First-principles data

Calculations on Zn incorporated on the La sublattice in hexagonal lanthanum oxide (charge 0, spin 1/2, about Cs symmetry, nucleus: La with 7 O at 2.31 to 2.70 Å, 2.7 Å from the atom with the most spin) with PBEsol on HSE06 geometries (remark: a lower, rearranged state exists; the isotropic part lacks core polarization) yield an isotropic part of the ¹³⁹La hyperfine tensor of -20.9 MHz and a b(¹³⁹La) (A∥ = a$_{iso}$ + 2b) of 20.9 MHz.